Simulation summary

Within HSE06, P on Si's site next to S on O's site in alpha-quartz SiO2 in P3221 (charge 0, spin 1/2, about C1 symmetry, nucleus: Si with 3 O at 1.61 to 1.62 Å and 1 S at 2.06 Å, 3.32 Å from the atom with the most spin) (remark: this charge is never the stable one; the isotropic part lacks core polarization) is found to have an A_iso(²⁹Si) of -9.93 MHz and a ²⁹Si dipolar hyperfine coupling T (A∥ = a_iso + 2T) of -1.70 MHz.
A pair made of germanium substituting for yttrium and hafnium substituting for yttrium in bixbyite O3Y2 (charge -1, spin 1/2, on the Y site with 6 O at a mean 2.28 Å and the Y site with 6 O at a mean 2.28 Å, about C1 symmetry, nucleus: Hf with 6 O at 1.97 to 2.22 Å, part of the defect, 3.86 Å from the atom with the most spin) was studied in DD-PBE0 on HSE06 geometries (remark: the isotropic part lacks core polarization), where its Hf-177 isotropic HFCC equals -0.80 MHz and its ¹⁷⁷Hf dipolar HFC A_dip (A∥ = A_iso + 2A_dip) equals 0.06 MHz.
interstitial O near the Al2O3/GaN(0001) interface (0.1 Å into the amorphous Al2O3 from interface 2, the N face, (000-1), of GaN against Al2O3, bonded to 3 Al at charge 0, bonded to 3 Al at charge -2) was studied in HSE06 (remark: one site in one model; shallow levels aren't counted; includes a wider rearrangement of the stack; the defect moves or rebonds away from this site; its depth differs with its charge), where its stable charge state q at EF = EV (GaN) equals 0.00 e and its favored charge state under n-type-limit conditions, EF = EC of GaN equals -2 e.
Within RPBE//rev-vdW-DF2, OH adsorbed on Mo(321) with a precoverage of 1.2 C6H6 nm⁻² (cell cross-section 1.67 nm^2) (remark: the same calculation in rev-vdW-DF2 missed its lab check on clean surfaces; the clean surface's cell may differ in width) is found to have a weakening of adsorption relative to the clean surface (positive if weaker) of 0.15 eV.
Within HSE06, a pair made of zirconium substituting for hafnium and hydrogen at an interstitial site in monoclinic HfO2 in P21/c (charge state 0, total spin 1/2, approximate point group C1) (remark: this charge is never the stable one) is found to have a total hydrogen spin population of 0.01 electrons, a total hafnium spin population of 0.20 electrons, a total oxygen spin population of 0.30 electrons and a total zirconium spin population of 0.48 electrons.
Within optB88-vdW//rev-vdW-DF2, atomic Cl adsorbed on Co/Si-terminated CoSi(100) precovered with 1.3 iPr-amd per nm² (1.56 nm² cell, iPr-amd: N,N'-diisopropylacetamidinate) (remark: the same calculation in rev-vdW-DF2 missed its lab check on clean surfaces; the clean surface's cell may differ in width) is found to have a weakening of adsorption relative to the clean surface (positive if weaker) of -0.12 eV.
the aqueous cleavage of the Si-Cl bond of Si(SiH3)3-Cl (a cluster model of silicon after a halogen's etch) by water (helped by F⁻) (3 further explicit waters, etchant at 1 mol/L, direct path with no adduct) was studied in PBE0-D3(BJ)/SMD//B3LYP-D4 (remark: this method missed its lab check; the change with temperature is unreliable; another of the molecules may react from a side branch more easily; rough, as its top isn't a saddle), where its log10 of the per-bond transition state theory rate in s⁻¹ at 80 °C in 1 M etchant equals 5.0.
Within HSE06 (relaxed in HSE06), O_i in amorphous Ga2O3 (at a site where it sits at charge 0 as a peroxide ion, one O bonded to Ga at 1.93 and 1.95 Å, the other O to Ga at 1.93 Å) (remark: a learned potential made the glass; not checked against measurements, and a related check on crystals missed; the RPA puts such levels lower in energy; one site in one model; includes a lasting rearrangement of the glass) is found to have a (0/2-) defect level below the bottom of the conduction band of 1.63 eV.
An Al atom (bonded to 4 O at 1.71 to 1.81 Å; 1.9 Å from the defect's centre; 1.9 Å into the amorphous Al2O3 from the interface) at an O vacancy (charge +2; at the interface) in a stack of cation-terminated In0.5Ga0.5As(001) capped with Al2O3 was studied in PBEsol ΔSCF on HSE06 geometries (remark: atoms' shifts narrowly missed their lab check; one small model of the interface; the alloy is an ordered stand-in; the frozen core made Al's shifts 12% off in test molecules), where its core-level shift (CLS) of Al 2p from its mean binding energy inside the pristine (defect-free) amorphous Al2O3 equals 0.24 eV, its aluminum 2p chemical shift excluding final-state screening, referred to the average photoemission line inside the amorphous Al2O3 film without the defect equals 0.42 eV and its ΔBE(Al 2p), final-state component, w.r.t. avg. BE inside defect-free a-Al2O3 equals -0.18 eV.
Within r2SCAN, C_Si at the vacancy-type Frank partial in Si in Fd-3m (Burgers vector 1/3⟨111⟩, line along ⟨110⟩, fault plane (111), core structure: 5/7 ring, with every atom fourfold, one defect per 15.4 Å of line) (remark: this method missed its lab check) is found to have a defect–dislocation binding energy for q = 0, positive for attraction of 1.70 eV.
Within harmonic transition-state theory on RPBE//rev-vdW-DF2, the reaction AlH3(N(CH3)3)* → AlH3* + N(CH3)3* on Al-terminated Al3Ti(110) precovered with 17.1 Al per nm² (cell cross-section 1.4 nm^2) (remark: may be too fast, as any rise to the separated fragments isn't counted) is found to have a log10 of the forward rate constant in s⁻¹ at 200 °C of 6.0, a log10 of the forward rate constant in s⁻¹ at 300 °C of 7.3, a log10 of the forward rate constant in s⁻¹ at 400 °C of 8.2 and a log10 of the reactive sticking probability at 300 °C of -9.4.
Within LAK on r2SCAN geometries, an O atom (bonded to 2 In and 1 Ga; 2.21 Å from the defect) at an O vacancy (charge +2; the missing O was bonded to 1 In and 2 Ga; nearest metals Ga at 2.3 Å, Ga at 2.4 Å, In at 2.6 Å, Zn at 2.8 Å and Ga at 3.1 Å) in amorphous In-Ga-Zn-O (In:Ga:Zn = 2:3:1) (remark: such values missed their lab check; a learned potential made the glass; includes a lasting rearrangement of the glass) is found to have an electric quadrupole coupling constant C_Q of the O-17 nucleus of 4.24 MHz.
Within r2SCAN+rVV10, a parallel bilayer of H-WTe2 on ZrS2 with its upper layer shifted 5/6 of the cell's long diagonal from AbC CaC stacking (sites lettered from the bottom, anions in capitals, strained to a common lattice, AbC AbA is at 1/3) (remark: not checked against measurements; rough, as the gap is nearly or fully closed) is found to have an energy relative to AbC AbA stacking of 52.28 meV per unit cell, a spacing of the atomic planes bounding the van der Waals gap of 3.601 Å and a change in electrostatic potential from the bottom vacuum to the top vacuum of 461.9 mV.
Within r2SCAN+rVV10, a surface Ta atom (bonded to 2 H and 10 Ta, and to P of the adsorbate; 0.2 Å above the adsorbate-free surface's top heavy atom) beside reacted PH3 (split into P (on Ta) and 3 × H (on Ta)) on clean Ta(110) (0.81 nm⁻² coverage) (remark: other products may be lower) is found to have a minimum Ta–H bond length of 2.05 Å, a largest bonded Ta–H distance of 2.06 Å, a shortest Ta–Ta bond length of 2.84 Å, a longest Ta-Ta bond distance of 3.42 Å and a surface–adsorbate Ta–P bond length of 2.93 Å.
Cl trapped at a vacancy of Si in ZrSi2 in Cmcm (the lowest of the inequivalent Si sites, Cl next to 10 Si and 4 Zr) was studied in RPBE on rescaled r2SCAN geometries (remark: not checked against measurements; includes the vacancy's move to another kind of site), where its interstitial Cl–vacancy binding energy without zero-point correction (positive = attractive) equals 3.49 eV and its trapping energy of interstitial chlorine at the vacancy (positive if trapping is favourable, including r2SCAN zero-point energy) equals 3.50 eV.
The reaction Sc-O + HF → Sc-F + H-O of one molecule with one Sc-O bond in non-crystalline Sc2O3 (at one 2.45 Å bond picked as typical, with the attacked Sc bonded to 7 O, and the leaving O to 5 Sc at angles of 89°, 89°, 92° and 155° to the bond) was studied in r2SCAN+rVV10 (remark: this method missed its lab check on reaction energies; a learned potential made the glass; other bonds change too; the search is unsure in glasses with a metal; the molecule falls apart with no barrier; the attacked bond doesn't fully break), where its ΔG_rxn (25 °C, each gas at 1 bar) equals 0.45 eV, its ΔG_rxn (400 °C, each gas at 1 bar) equals 1.03 eV and its ΔG_rxn (900 °C, each gas at 1 bar) equals 1.79 eV.
Within r2SCAN+rVV10//rev-vdW-DF2, the reaction Cu(hfac)(vtms)* → Cu(hfac)* + vtms* on Al/Cu-terminated θ-CuAl2(101) (hfac: hexafluoroacetylacetonate, vtms: vinyltrimethylsilane, SiC5H12) (remark: the same calculation in rev-vdW-DF2 missed its lab check) is found to have an activation barrier relative to the adsorbed reactant of 0.25 eV and an apparent activation barrier, referenced to the gas-phase reactant of -2.22 eV.
Within ωB97M-V/C-PCM//B3LYP-D4, B-O bond cleavage in the borosilicate glass cluster model B(OH)F-OSi(OH)3 by HF together with H3PO4 in aqueous solution (explicit solvation by 3 extra waters, 1 molar etchant in preassociated form, associative channel, distinct from the lowest channel identified) (remark: this method missed its lab check; rough, as a constrained structure stands in for a saddle) is found to have an activation free energy at 25 °C (largest rise from the reactants or any earlier minimum) of 45.0 kJ mol⁻¹.
Ir on Si's site in 3C-SiC in F-43m (3C polytype, charge 0, spin 1/2, about Cs symmetry, nucleus: C with 3 Si at 1.87 to 1.91 Å and 1 Ir at 2.00 Å, 2.0 Å from the atom with the most spin) was studied in PBEsol on HSE06 geometries (remark: probably depends on the cell's size), where its A_iso(¹³C) equals -0.19 MHz, its dipolar ¹³C hyperfine coupling constant T (A∥ = a_iso + 2T) equals 3.47 MHz and its ∫(ρ↑ − ρ↓) dV over the atom's Voronoi cell equals 0.038 electrons.
Within HSE06 on r2SCAN geometries, a Ga atom (neighbours O at 1.82, 1.83, 1.84 and 1.98 Å; nearest metal Ga at 3.11 Å; 2.52 Å from the defect) at interstitial H (charge +1; as a hydroxyl; nearest metals Zn at 2.4 Å, Ga at 2.5 Å, In at 2.6 Å, In at 2.8 Å and In at 2.9 Å) in amorphous In-Ga-Zn-O (In:Ga:Zn = 4:1:1) (remark: such values missed their lab check; a learned potential made the glass) is found to have a ⁷¹Ga C_Q of 28.5 MHz and an asymmetry parameter η of the electric field gradient tensor of 0.34.
Within r2SCAN+rVV10 on rescaled r2SCAN geometries, Ar bound to a monovacancy in Ru in P63/mmc (Ar coordinated by 12 Ru, vacancy formation energy included, referenced to Ar gas) (remark: not checked against measurements) is found to have a heat of solution without zero-point correction of 8.80 eV and a solution energy including r2SCAN zero-point energy of 8.83 eV.
Within PBEsol, the band of the bend of OH bonded to Ga and In (the lower in wavenumber of 2 such; one mode per cell) at the reacting site after the step O-H* + HfCl4 → O-HfCl3* + HCl on a-InGaZnO4 (6.9 OH/nm²) (supercell cross-section 1.2 nm²) (remark: not checked against measurements; one small patch, and a learned potential made the glass; the product may have lower forms) is found to have an IR intensity per cell from the dynamic dipole normal to the surface of 7.6 km/mol.
the gas-phase dissociative electron attachment e⁻ + TaCl4(NHMe) → TaCl4 + NHMe⁻ was studied in CCSD(T)//ωB97X-D3(BJ) (remark: not checked against measurements), where its 0 K thermochemical limit for the reaction equals 3.09 eV.
An O atom (bonded to 4 Zn at 1.91 to 2.03 Å) in non-crystalline Ga-Zn oxide of metal composition Ga:Zn = 1:1 (defect-free quenched configuration #4) was studied in LAK on r2SCAN geometries (remark: such values missed their lab check; a learned potential made the glass; the sign means little, as η is near 1), where its electric quadrupole coupling constant C_Q of the O-17 nucleus equals 2.33 MHz.
Within DD-r2SCAN, a phosphorus self-interstitial in ZB InP (spin-polarized, total moment 1 μB at charge state 0 and 0 μB at charge state -1) is found to have a ΔQ (0/-1) of 7.87 amu^½ Å and a largest single-atom relaxation between charge states 0 and -1 of 0.39 Å.
Within harmonic transition-state theory on optB88-vdW//rev-vdW-DF2, the dissociation of adsorbed H2O into adsorbed OH and H on Ir(111) with 1.9 preadsorbed Cp ligands per nm² (cell cross-section 1.61 nm^2) (remark: the same calculation in rev-vdW-DF2 missed its lab check on clean surfaces' barriers; the layer rearranges into a lower form than its reference; the layer has a lower arrangement that the search missed; counts from the reactant's rearranged layer; the top may be too high, as its layer is in a higher form than the reactant's) is found to have a log10 of the forward rate constant in s⁻¹ at 200 °C of 5.4, a log10 of the forward rate constant in s⁻¹ at 300 °C of 6.5 and a log10 of the forward rate constant in s⁻¹ at 400 °C of 7.3.
Within PBEsol on HSE06 geometries, a pair made of nitrogen substituting for oxygen and nitrogen substituting for oxygen in HfO4Zr in Pc (polar orthorhombic phase, Hf and Zr in alternate (001) planes, charge -1, spin 1/2, on the O site with 2 Hf and 1 Zr at a mean 2.11 Å and the O site with 2 Hf and 2 Zr at a mean 2.19 Å, about C1 symmetry, nucleus: Zr with 5 O at 2.06 to 2.29 Å and 2 N at 2.09 to 2.21 Å, 2.21 Å from the atom with the most spin) (remark: this charge is never the stable one; the sign means little, as η is near 1) is found to have an e²qQ/h (⁹¹Zr) of 22.3 MHz.
Within r2SCAN, P transport along the coincidence interface of Cu(111) with TaN(0001) of WC type, N-terminated (4:3 coincidence cell, rotation angle 30°, TaN strained by -0.6% and -0.6%) (remark: this method missed its lab check; an idealized interface) is found to have a migration energy of the substitutional phosphorus–copper vacancy complex along [-101] of 1.32 eV and a migration energy of the substitutional phosphorus–copper vacancy complex along [1-21] of 1.32 eV.
a polar Pca2_1 ZrO2(001) slab between the (110) faces of two iridium electrodes shorted together (8 cation planes thick, fcc Ir strained to fit the film, abrupt single-domain model, polarization counted from cubic fluorite, polarized from bottom to top, with one O moved from the film's outermost layer into the electrode at the bottom interface, one per 80 Å², neutral cell, planes counted from the interface that the polarization points away from) was studied in r2SCAN+rVV10 (remark: not checked against measurements), where its layer-averaged cation Bader charge (cation layer 1) equals 2.57 e, its layer-averaged cation Bader charge (cation layer 2) equals 2.68 e, its layer-averaged cation Bader charge (cation layer 3) equals 2.68 e, its layer-averaged cation Bader charge (cation layer 4) equals 2.68 e, its layer-averaged cation Bader charge (cation layer 5) equals 2.68 e and its layer-averaged cation Bader charge (cation layer 6) equals 2.68 e.
Li on Ga's site next to Sn on Ga's site in wurtzite GaN in P63mc (charge -1, Cs symmetry, local vibrational mode: the 6th highest of 9, mainly a stretch of N-Li, in a phonon gap) was studied in r2SCAN, where its mode kinetic energy fraction on the smaller contributor of 2 nearby Ga atoms equals 0.02 and its angle between the c axis and the displacement of the defect Li atom equals 4 °.
An O atom (bonded to 2 Ga and 1 Zn; 3.04 Å from the defect) at an O vacancy (charge 0; the missing O was bonded to 1 Ga and 3 Zn; nearest metals Ga at 1.6 Å, Zn at 1.6 Å, Zn at 2.1 Å, Zn at 2.4 Å and Ga at 3.4 Å) in amorphous In-Ga-Zn-O (In:Ga:Zn = 1:3:6) was studied in r2SCAN (remark: not checked against measurements; a learned potential made the glass; with the core hole its sign may differ), where its initial-state contribution to the O 1s binding energy shift from the average over O atoms in the defect-free film equals 0.21 eV and its O 1s binding energy shift in the initial-state approximation, relative to the same atom without the defect equals -0.24 eV.
A Zn atom (in C2H5Zn; bonded to C, and to 2 Cl of the surface) of reacted ZnEt2 (split into C2H5ClZn (with Cl from the slab, on Cl) and C2H5 (on Ge)) on Si0.5Ge0.5(100)-(2×1) with the dangling bond of every dimer atom saturated by one Cl (0.82 nm⁻² coverage) was studied in r2SCAN+rVV10 (remark: one random arrangement of the alloy; other products may be lower), where its bond length d(Zn-C) equals 1.93 Å, its minimum Zn–Cl bond distance to the substrate equals 2.17 Å, its distance from Zn to the farthest surface Cl atom bonded to it equals 2.62 Å and its Δz above the uppermost heavy atom of the adsorbate-free surface equals 1.0 Å.